Calculated properties

At the ωB97M-V//ωB97X-D3(BJ) level, the gas-phase dissociation mmp⁺ (rearranged) → Me2CO + CH2OMe⁺ (parent molecule: 1-methoxy-2-methyl-2-propoxyl radical) (remark: not checked against measurements) shows a D(0 K) of 1.45 eV.
According to ωB97M-V//ωB97X-D3(BJ), the gas-phase dissociation GaMe(NH2)2⁻ → GaMe(NH2) + NH2⁻ (remark: not checked against measurements; the ion is at best metastable) has a D(0 K) of 2.83 eV.
According to ωB97M-V//ωB97X-D3(BJ), the gas-phase dissociation MgCp2⁻ → MgCp⁻ + Cp (remark: not checked against measurements; the ion is at best metastable) has a D(0 K) of 2.06 eV.
According to ωB97M-V//ωB97X-D3(BJ), the gas-phase dissociation Fe(CO)4(OH2)⁺ → Fe(CO)3(OH2) + CO⁺ (remark: not checked against measurements; the double hybrid and the other functionals disagree) has a D(0 K) of 8.63 eV.
According to ωB97M-V//ωB97X-D3(BJ), the breakup of the free negative ion SF3Cl⁻ into SF2Cl and F⁻ fragments (remark: not checked against measurements) has a D(0 K) of 2.70 eV.
According to ωB97M-V//ωB97X-D3(BJ), the gas-phase dissociation PCl2(OSiMe3)⁺ → PCl2⁺ + OSiMe3 (remark: not checked against measurements) has a D(0 K) of 4.08 eV.
At the ωB97M-V//ωB97X-D3(BJ) level, the gas-phase dissociation Hf(OtBu)4⁺ → Hf(OtBu)3 + OtBu⁺ (rearranged) (remark: not checked against measurements) shows a D(0 K) of 2.57 eV.
According to ωB97M-V//ωB97X-D3(BJ), the gas-phase dissociation ReCl2⁺ → ReCl⁺ + Cl (remark: not checked against measurements) has a D(0 K) of 3.51 eV.
At the ωB97M-V//ωB97X-D3(BJ) level, the fragmentation pathway [TiCl(NH2)2]⁺ → Ti(NH2)2 + [Cl]⁺ (gas phase) (remark: not checked against measurements) shows a D(0 K) of 10.65 eV.
At the ωB97M-V//ωB97X-D3(BJ) level, the gas-phase dissociation ZnFBr⁺ → ZnF + Br⁺ (remark: not checked against measurements) shows a D(0 K) of 4.40 eV.
According to ωB97M-V//ωB97X-D3(BJ), the unimolecular dissociation pathway SiCl2(NiPr2)⁻ → NiPr2⁻ + SiCl2 in vacuum (remark: not checked against measurements) has a D(0 K) of 3.73 eV.
According to ωB97M-V//ωB97X-D3(BJ), the gas-phase dissociation Ru(allyl)Br(CO)⁺ → Ru(allyl)(CO) + Br⁺ (remark: not checked against measurements) has a D(0 K) of 6.88 eV.
At the ωB97M-V//ωB97X-D3(BJ) level, the gas-phase dissociation Mo(NMe2)3⁺ → Mo(NMe2)2 + NMe2⁺ (remark: not checked against measurements; a ground state's spin is unsure; the ion is taken intact, though it has a lower isomer) shows a D(0 K) of 6.20 eV.
According to ωB97M-V//ωB97X-D3(BJ), gas-phase cleavage of the parent ion BH(NH3)⁺ into the fragment ion B(NH3)⁺ and atomic H (remark: not checked against measurements) has a D(0 K) of 3.20 eV.
At the ωB97M-V//ωB97X-D3(BJ) level, the gas-phase dissociation In(C5Me5)Me2⁻ (rearranged) → In(C5Me5)Me + CH3⁻ (remark: not checked against measurements) shows a D(0 K) of 2.92 eV.
According to ωB97M-V//ωB97X-D3(BJ), the gas-phase dissociation InHMe2⁺ → InMe2⁺ + H (remark: not checked against measurements) has a D(0 K) of 0.49 eV.
According to ωB97M-V//ωB97X-D3(BJ), the gas-phase dissociation Hf(tBu)(OMe)3⁺ → Hf(OMe)3 + tBu⁺ (remark: not checked against measurements) has a D(0 K) of 2.56 eV.
At the ωB97M-V//ωB97X-D3(BJ) level, the gas-phase dissociation (CH2SiH2)2⁺ → C2H7Si2 (SMILES [CH]1[SiH2]C[SiH2]1) + H⁺ (parent molecule: 1,3-disilacyclobutane) (remark: not checked against measurements) shows a D(0 K) of 8.50 eV.
At the ωB97M-V//ωB97X-D3(BJ) level, the gas-phase dissociation Ta(NtBu)(NH2)3⁻ → Ta(NtBu)(NH2)2⁻ + NH2 (remark: not checked against measurements; the ion is at best metastable) shows a D(0 K) of 3.56 eV.
According to ωB97M-V//ωB97X-D3(BJ), the breakup of the free negative ion ReO2Cl⁻ into ReOCl and O⁻ fragments (remark: not checked against measurements) has a D(0 K) of 7.65 eV.
At the ωB97M-V//ωB97X-D3(BJ) level, the gas-phase dissociation WCp(CO)2(NO)⁻ → W(CO)2(NO) + Cp⁻ (remark: not checked against measurements) shows a D(0 K) of 4.80 eV.
At the ωB97M-V//ωB97X-D3(BJ) level, the gas-phase dissociation GaH(OtBu)⁻ → Ga(OtBu) + H⁻ (remark: not checked against measurements) shows a D(0 K) of 1.80 eV.
At the ωB97M-V//ωB97X-D3(BJ) level, gas-phase cleavage of the parent ion CClI⁺ into the fragment ion CCl⁺ and atomic I (remark: not checked against measurements) shows a D(0 K) of 2.03 eV.
According to ωB97M-V//ωB97X-D3(BJ), the breakup of the free negative ion CF3CHF⁻ into C2HF3⁻ and F fragments (parent molecule: 1,2,2,2-tetrafluoroethyl radical) (remark: not checked against measurements) has a D(0 K) of 5.01 eV.
According to ωB97M-V//ωB97X-D3(BJ), the breakup of the free negative ion WOCl2⁻ into WOCl and Cl⁻ fragments (remark: not checked against measurements) has a D(0 K) of 3.11 eV.
At the ωB97M-V//ωB97X-D3(BJ) level, the breakup of the free negative ion NbBr2⁻ into NbBr⁻ and Br fragments (remark: not checked against measurements; a ground state's spin is unsure) shows a D(0 K) of 4.77 eV.
According to ωB97M-V//ωB97X-D3(BJ), the gas-phase dissociation MeNHNH2⁺ → N2H3 + CH3⁺ (parent molecule: methylhydrazine) (remark: not checked against measurements) has a D(0 K) of 5.01 eV.
According to ωB97M-V//ωB97X-D3(BJ), the fragmentation pathway [SiFI2]⁺ → SiFI + [I]⁺ (gas phase) (remark: not checked against measurements) has a D(0 K) of 4.00 eV.
According to ωB97M-V//ωB97X-D3(BJ), the gas-phase dissociation WF5(NEtMe)⁺ → WF4(NEtMe) + F⁺ (remark: not checked against measurements; the ion is at best metastable) has a D(0 K) of 12.75 eV.
At the ωB97M-V//ωB97X-D3(BJ) level, the gas-phase dissociation CoCl2(NMe3)⁺ (in loosely held pieces) → CoCl2⁺ + NMe3 (remark: not checked against measurements; a ground state's spin is unsure) shows a D(0 K) of 3.30 eV.
At the ωB97M-V//ωB97X-D3(BJ) level, the gas-phase dissociation SiF3(OSiMe3)⁻ → SiF3 + OSiMe3⁻ (remark: not checked against measurements; the ion is at best metastable; a dipole-bound anion wouldn't show in this basis) shows a D(0 K) of 2.72 eV.
At the ωB97M-V//ωB97X-D3(BJ) level, the splitting of Pt(OH)2⁺ in vacuum into neutral Pt(OH) and the OH cation (remark: not checked against measurements; a ground state's spin is unsure) shows a D(0 K) of 6.82 eV.